Computed values

a dielectric-dependent hybrid+SOC gives β-Al0.5Ga1.5O3/β-AlIn0.5Ga0.5O3 on β-Al0.5Ga1.5O3(001) (remark: this method failed a lab check: barrier for holes) a valence-band offset (β-Al$_{0.5}$Ga$_{1.5}$O$_{3}$ minus β-AlIn$_{0.5}$Ga$_{0.5}$O$_{3}$) of -0.125 eV.